First-principles data

According to PET-OMat-S (machine-learned potential), Ba3SrNb2O9 (space group P6_3/mmc) (uniaxial strain ε = -0.75% along [1-100]) has an E_strain of 0.344 meV per atom and a uniaxial stress (tension positive) of -0.871 GPa. According to DFT (PBE), a 2D sheet of TiSnSSe3 (uniaxial strain of +2% parallel to the shortest primitive vector) (remark: doubtful) has an E_strain of 2.912 meV per atom. According to GFN1-xTB (tight binding), rock-salt InN (uniaxial strain ε = +1.5% along [001]) has an E_strain of 2.878 meV per atom and a uniaxial stress (tension positive) of 3.953 GPa. At the DFT (r2SCAN) level, Na2TaNbO6 (space group Fm-3m) (uniaxial strain ε = -1% along [110]) shows an E_strain of 1.016 meV per atom and a uniaxial stress (tension positive) of -2.487 GPa. At the DFT (r2SCAN) level, Hf2TiGeO8 (space group P2) (uniaxial strain ε = +1.5% along [001]) shows an E_strain of 0.907 meV per atom and a uniaxial stress (tension positive) of 1.675 GPa. At the MACE-MPA-0+D3(BJ) (machine-learned potential) level, LaAlH6 (space group R-3m) (biaxially strained by -0.5% in the (0001) plane) shows an E_strain of 0.235 meV per atom and an average in-plane stress (tensile positive) of -0.810 GPa. According to DFT-LDA, Zn2AsBr (space group R3m) ([0001], [1-100] shear strain component = +0.75%) has an E_strain of 0.038 meV per atom and a τ of 0.068 GPa. At the PET-MAD-S 1.6+D3(BJ) (machine-learned potential) level, Mg2SO (space group P4/mmm) (biaxially strained by +0.5% in the (001) plane) shows an E_strain of 0.460 meV per atom and an average in-plane stress (tensile positive) of 1.092 GPa.